DFT results

ordered CdSe₀.₅Te₀.₅ (R3m); GGA-PBEsol; VRH shear modulus G: 14.55 GPa; polycrystalline Young's modulus (Hill): 39.49 GPa; elastic stiffness coefficient c11: 69.60 GPa; elastic stiffness coefficient c12: 35.69 GPa; elastic stiffness coefficient c13: 32.32 GPa
Cd₂HgS₆Zn₃ (P3m1); Stillinger-Weber (force field); VRH shear modulus G: 33.78 GPa; polycrystalline Young's modulus (Hill): 88.99 GPa; elastic stiffness coefficient c11: 135.5 GPa; elastic stiffness coefficient c12: 57.25 GPa; elastic stiffness coefficient c13: 53.64 GPa; elastic stiffness coefficient c33: 130.6 GPa